Cr5RbS8 in C2/m, #12 by r²SCAN shifted to the HSE06 gap → calculated offset of the absorption onset above the band gap 0.16 eV, energy at which direct absorption first reaches 10 per micrometre 2.48 eV, direct absorption coefficient at 589 nm 0.63 per μm, theoretical maximum power conversion efficiency of a 0.5 μm thick solar cell from direct absorption 18.4 %
La2Te3 in I-42d, #122 by r²SCAN+rVV10 → VBM-referenced center of mass of the occupied Te 5p partial DOS -2.08 eV
C6H16Br4N2Pb in P21/c, #14 by r²SCAN+rVV10 → K_0 14 GPa
Cr2AgS4 in C2/m, #12 by r2SCAN meta-GGA (remark: elastically unstable) → 46 component of the elastic stiffness tensor in Voigt notation -10.3 GPa
Mg4Te3S in Pmn21 by r2SCAN meta-GGA → band gap E_g neglecting spin-orbit coupling (r2SCAN) 3.13 eV
Gd-211 (CuGd2BaO5) by HSE06 hybrid DFT → calculated band gap 3.63 eV
HfSc2Sb3 in I4/mmm, #139 by r²SCAN+rVV10 → unscreened Drude plasma frequency ħω_p 3.98 eV, lowest plasmon excitation energy 16.47 eV, solar energy absorption of an opaque layer 55 %, luminous transmittance T_lum for a 10 nm thin film 30 %, hyperbolic bandwidth 0.00 eV, absorptive part ε_2 of the interband dielectric function averaged from 800 to 2500 nm 11
Ni3MgF8 in R-3m, #166 by HSE06 hybrid DFT → calculated band gap 6.07 eV